Cl occupying the oxygen site in amorphous 2:1:1 In-Ga-Zn oxide, in place of an O atom that had three In nearest neighbors at 2.02, 2.06 and 2.12 Å; hybrid DFT (HSE06) (remark: a learned potential made the glass; not checked against measurements; one site in one model; the ion has left its site, so it's more like an interstitial near a neutral vacancy); transition level below conduction band (+1/-1): -0.41 eV
bilayer of H-WSTe (S-W-Te from the bottom) on WSe2 in AbA BcB stacking, bottom-up stacking notation, uppercase anions, strained into a commensurate 1×1 cell; optB86b-vdW (remark: not checked against measurements; sensitive to the choice of valence shells); interlayer spacing between the facing atomic planes: 3.049 Å
t-phase ZrO₂ (P42/nmc) with 3.12% Zn (cation-site basis) and 1.56% compensating O vacancies (O-site basis), 0 GPa, Zr₃₁ZnO₆₃ quasirandom supercell, single configuration; HSE06 on r²SCAN+rVV10 geometries (remark: not checked against measurements); highest filled level relative to the polar Pca21 phase's (aligned at the anions): -0.19 eV; lowest empty level relative to the polar Pca21 phase's (aligned at the anions): 0.33 eV
reaction Ru(cymene)* → Ru* + cymene* on Ru(10-11), cymene: p-cymene; rev-vdW-DF2 (remark: this method missed its lab check; the path may rise further; only an estimate, as no saddle converged); activation barrier from the adsorbed reactant: 1.16 eV
the gas-phase dissociative electron attachment e⁻ + BF3(SMe2) → BF3⁻ + Me2S; PBE0-D3(BJ)//ωB97X-D3(BJ) (remark: not checked against measurements); thermochemical threshold energy at 0 K: 0.91 eV
dissociation step Al(CH₃CH(CH₂)CH₃)2Cl(ad) → Al(CH₃CH(CH₂)CH₃)2(ad) + Cl(ad) on the Al/Ni-terminated NiAl(110) slab; rev-vdW-DF2 (remark: this method puts whole depositions too far uphill); reaction energy (each species adsorbed separately): 0.18 eV
fluorinated rutile SnO2(110), with 9.3 F per nm², reaction Sn(hfac)2* + 2 F* → Sn vacancy + SnF2(hfac)2(g) at a top Sn atom (originally bonded to 5 O and 1 F), 1.29 nm² cell; ωB97M-V//r²SCAN+rVV10 (remark: not checked against measurements; a state may be metastable; crowded by its periodic images; sensitive to the slab's thickness); desorption energy of the etch product: 3.17 eV
NH₂- and NH-covered beta-phase Si₃N₄(0001) (6.0 and 6.0 per nm², respectively), C atom (in C4H10AlO; bonded to H, O and 2 C) of the adsorbed product of the step N-H* + AlMe2(OiPr) → N-AlMe(OiPr)* + CH4, surface concentration Γ = 0.67 nm⁻²; HSE06 ΔSCF on r²SCAN+rVV10 geometries (remark: not checked against measurements; the product may have lower forms); core-level C 1s binding-energy shift (relative to C bonded to H, O and 2 C in gaseous AlMe2(OiPr)): -1.69 eV
layered hexagonal (held flat) GaN with B on 4.17% of the cation sites, clamped to the wurtzite phase's (0001) plane at +1% biaxial strain, one quasi-random Ga46B2N48 cell; r²SCAN+rVV10; mean Bader charge of Ga: 1.70 e; mean Bader charge of B: 2.28 e; mean Bader charge of N: -1.72 e
AgCuO2 (C2/m), r2SCAN structure, axes b < c < a; r²SCAN + SOC + Boltzmann transport with a constant mean free path (remark: the same calculation in r2SCAN missed its lab check; its Fermi surface is small, so slight doping could change this greatly; it has a gap, or nearly one, in some functional, so may be no metal; the lattice has imaginary phonons at 295 K in one or more functionals; so anisotropic that a polycrystal's value can lie far from the mean); ordinary weak-field Hall coefficient at 295 K (negative if electron-like) (averaged over directions): -22.1 ×10⁻¹⁰ m³/C
gaseous MePO3H2, name: methylphosphonic acid; ωB97X-D3(BJ); Hirshfeld charge on the CH3 group: 0.05 e; Hirshfeld charge on the P atom: 0.48 e; Hirshfeld charge on each OH group: -0.05 e; Hirshfeld charge on the O atom that bears no H: -0.44 e
a-TiO₂ (4.1 OH/nm²), reaction C4H9S* + H2 → BuSH + H* at a full inhibitor layer of butanethiol (bound by BuSH + OH* → C4H9S* + H2O; 2.7 per nm²), 1.46 nm² supercell, gas pressure 10 Pa; transition-state theory on r²SCAN+rVV10 (remark: this method missed its lab check on layers' densities and losses; one patch of a glass that a learned potential made; the loss may only thin the layer); log10 of the net rate per site in s⁻¹, ignoring competing reactions (150 °C): -13.1; log10 of the net rate per site in s⁻¹, ignoring competing reactions (250 °C): -9.1; log10 of the net rate per site in s⁻¹, ignoring competing reactions (350 °C): -6.5; log10 of the net rate per site in s⁻¹, ignoring competing reactions (450 °C): -4.7
dissociation of adsorbed Rh(CH₂CHCH) into Rh* and CH₂CHCH* on Rh(111); r²SCAN+rVV10//rev-vdW-DF2 (remark: the same calculation in rev-vdW-DF2 missed its lab check; the slab's lower magnetic state isn't used); activation barrier from the adsorbed reactant: 0.61 eV
diamond cubic Si (Fd-3m), Ga on Si's site next to interstitial Fe, charge 0, spin 3/2, about C3v symmetry, nucleus: Si with 4 Si at 2.34 to 2.39 Å and 1 Fe at 2.45 Å, 2.45 Å from the atom with the most spin, mean of 3 alike; r²SCAN on HSE06 geometries (remark: the isotropic part lacks core polarization); isotropic ²⁹Si hyperfine coupling a: -4.91 MHz; axial ²⁹Si hyperfine coupling b (A∥ = a + 2b): 1.57 MHz
gallium zinc oxide (amorphous, 1 Ga per 2 Zn), O atom (bonded to 1 Ga and 2 Zn at 1.83 to 2.01 Å), no defects, quench #2; LAK on r²SCAN geometries (remark: such values missed their lab check; a learned potential made the glass); quadrupole coupling C_Q of ¹⁷O: 3.70 MHz
antiparallel bilayer of MoSi2N4 sliding from AbBcBbA BaAcAaB to AbBcBbA CbBaBbC stacking, stacking sequence read from the bottom up, capital letters denote anions; rev-vdW-DF2 (remark: not checked against measurements; sensitive to the choice of valence shells); interlayer binding energy (in AbBcBbA BaAcAaB stacking): 25.32 meV/Å²; sliding barrier (out of AbBcBbA BaAcAaB stacking): 38.53 meV per unit cell; sliding barrier per area (out of AbBcBbA BaAcAaB stacking): 5.277 meV/Å²; sliding barrier (out of AbBcBbA CbBaBbC stacking): 0.55 meV per unit cell; peak interlayer shear stress (out of AbBcBbA BaAcAaB stacking): 1091 MPa
wurtzite AlN (P6₃mc), nearest-neighbor C_N–B_Al pair, charge -1, atom: C with 1 B at 1.63 Å and 3 Al at 1.94 to 1.95 Å, part of the defect; DFT (r2SCAN); Bader charge of C (ground state): -2.80 e
loss of N(CH₃)₂ from surface-bound AlH₂(N(CH₃)₂), giving AlH₂* + N(CH₃)₂*, on Al/Co-terminated CoAl(110); harmonic transition-state theory on r²SCAN+rVV10//rev-vdW-DF2 (remark: the same calculation in rev-vdW-DF2 missed its lab check on barriers; the slab's lower magnetic state isn't used); log10 of the forward rate constant in s⁻¹ (200 °C): -0.1; log10 of the forward rate constant in s⁻¹ (300 °C): 1.8; log10 of the forward rate constant in s⁻¹ (400 °C): 3.2; log10 of the backward rate constant in s⁻¹ (300 °C, per site at unit coverages): 9.4; log10 of the reaction probability per collision from the gas (300 °C): 0.0
zinc-blende GaSb (F-43m), P on Sb's site, neutral; DFT (PBEsol) (remark: the host's gap nearly or wholly closes in this functional); on-site force constant of P (in any direction): 9.4 eV/Å²
a-ZrO₂ between platinum (111) contacts, Zr atom (bonded to 4 O at 1.93 to 2.14 Å and 2 Pt at 2.78 to 2.93 Å; 2.3 Å into the amorphous ZrO2 from the electrode's outer plane) in a stack; LAK ΔSCF on r²SCAN geometries (remark: atoms' shifts narrowly missed their lab check; one small model of the interface; the oxide's binding energies are probably too high); difference of the Zr 3d binding energy from that of gaseous ZrF4 (the solid's counted from the Fermi level, and the gas's from the vacuum level): -10.33 eV
a-InGaZnO (In:Ga:Zn = 4:1:1), hydroxyl's O at interstitial H (charge -1; with two electrons trapped on metals); HSE06 ΔSCF on r²SCAN geometries (remark: a learned potential made the glass; some sites may ionize in a larger cell; some sites aren't minima in HSE06; some sites include a lasting rearrangement of the glass; most sites are probably less stable than at charge +1); scatter (1σ) of the core-level O 1s binding-energy shift (over 16 sites): 0.49 eV
LiSrGe₂ (Pnma), structure optimized with r2SCAN, axes chosen so that c > a > b; LAK; product ρλ of resistivity and mean free path (constant mean free path, along a): 26.1 ×10⁻¹⁶ Ω m²; product ρλ of resistivity and mean free path (constant mean free path, along b): 21.6 ×10⁻¹⁶ Ω m²; product ρλ of resistivity and mean free path (constant mean free path, along c): 120 ×10⁻¹⁶ Ω m²; product ρλ of resistivity and mean free path (constant mean free path, from the conductivity's mean over directions): 32.3 ×10⁻¹⁶ Ω m²
vapor-phase conversion of IrF₆ and AlH(CH₃)₂ into IrHF₅ and Al(CH₃)₂F by exchange of ligands; ωB97X-D3(BJ); Ir-H distance (new bond in the first product): 1.59 Å; Ir-H Mayer bond order (new bond in the first product): 0.88; Hirshfeld charge on the Ir in the first product: 0.77 e; Al-F distance (new bond in the second product): 1.67 Å; Al-F Mayer bond order (new bond in the second product): 1.06; Hirshfeld charge on the Al in the second product: 0.65 e
a free-standing (011) film of 8 cation layers cut from polar orthorhombic (Pca21) HfO2, polar axis c, with 1 × (F⁻ added on the positive face and H⁺ added on the negative face) per 37 Å² cell; LDA on r²SCAN+rVV10 geometries (remark: not checked against measurements; sensitive to the arrangement of H); vacuum level at the polarization's positive face minus that at its negative face: 2.38 eV
Mg in place of Al paired with Hf in place of Al at the 180° domain wall on (10-10) in wurtzite AlN, the zigzag inversion boundary IDB*, charge 0, defect at (0.333, 0.667, 0) and (-0.667, -0.333, 0) of the non-polar parent's cell, one defect per 93 Å² of wall; r²SCAN on r²SCAN+rVV10 geometries (remark: not checked against measurements); binding energy to the wall (positive if they attract): 0.060 eV; size of its energy difference between the two domains: 0.000 eV
amorphous In-Zn oxide (In:Zn = 1:5), O atom (of a hydroxyl; neighbours Zn at 1.99 Å (which has 4 O), Zn at 2.04 Å (4 O), Zn at 2.10 Å (5 O); H at 0.966 Å; 0.97 Å from the defect) at interstitial H (charge +1; as a hydroxyl; nearest metals Zn at 2.3 Å, Zn at 2.4 Å, Zn at 2.4 Å, Zn at 2.5 Å and Zn at 2.9 Å); DFT (r2SCAN) (remark: such values missed their lab check; a learned potential made the glass; includes a lasting rearrangement of the glass); quadrupole coupling C_Q of ¹⁷O: -6.31 MHz; field-gradient asymmetry η: 0.18
MgCl₂(101̄4), reaction Mg* + NH3(g) → Mg(NH3)* at a top Mg atom (originally bonded to 5 Cl), surface unit cell of 1.56 nm²; HSE06-D3(BJ)//r²SCAN+rVV10 (remark: not checked against measurements); reaction energy of the ligand's uptake: -1.12 eV
a free-standing (111) film of 5 cation layers cut from monoclinic (P21/c) Hf0.5Zr0.5O2, Hf and Zr in alternate planes, with 1 × (O added as a peroxide) on each face per 49 Å² cell; r²SCAN+rVV10 (remark: not checked against measurements; rough); energy of a triplet state above the singlet: 3.3 eV
InGaZnO₄ in a low-density amorphous state at 5.53 g/cm³, O atom (bonded to 2 Ga and 1 Zn; 2.44 Å from the defect) at interstitial H (charge +1; as a hydroxyl; nearest metals In at 2.6 Å, Ga at 2.6 Å, In at 3.0 Å, Ga at 3.0 Å and Zn at 3.5 Å); LAK on r²SCAN geometries (remark: such values missed their lab check; a learned potential made the glass; includes a lasting rearrangement of the glass); quadrupole coupling C_Q of ¹⁷O: 4.64 MHz
GaP (F4̄3m), tensile axis ∥ [111], all other σ_ij = 0; DFT (r2SCAN) (remark: on a k-mesh that may miss the band edges); computed band gap (at 0% tensile strain): 1.85 eV; computed band gap (at 1% tensile strain): 1.82 eV; computed band gap (at 2.5% tensile strain): 1.76 eV; computed band gap (at 5% tensile strain): 1.57 eV; computed band gap (at 7.5% tensile strain): 1.31 eV; computed band gap (at 10% tensile strain): 0.96 eV
elementary step cyclo[CH(SiCl₂)CHCHCHCH]* → cyclo[CH(SiCl)CHCHCHCH]* + Cl* over Si-terminated PtSi(011) (lattice parameters b < a < c); harmonic transition-state theory on RPBE//rev-vdW-DF2; log10 of the forward rate constant in s⁻¹ (200 °C): 10.5; log10 of the forward rate constant in s⁻¹ (300 °C): 10.9; log10 of the forward rate constant in s⁻¹ (400 °C): 11.3; log10 of the backward rate constant in s⁻¹ (300 °C, per site at unit coverages): 6.5
the gas-phase dissociative electron attachment e⁻ + Hmmp → (CH3)2COH⁻ + CH2OMe, parent molecule: 1-methoxy-2-methyl-2-propanol; PBE0-D3(BJ)//ωB97X-D3(BJ) (remark: not checked against measurements); thermochemical threshold energy at 0 K: 3.52 eV